Calculated properties

Formula; Case; Theory; Remark; Reaction energy (from the separated reactants to the adsorbed products) [eV]
amorphous HfO2 with 6.7 OH per nm²; "reaction O-[C6H11]* + MoO2Cl2 → O-MoOCl2(O[C6H11])* at a full inhibitor layer of 3-hexyne (bound by hexyne + H* → C6H11*; 2.5 per nm²), less one molecule per cell,, 1.19 nm² cell"; r2SCAN+rVV10; "not checked against measurements; one patch of a glass that a learned potential made"; -0.72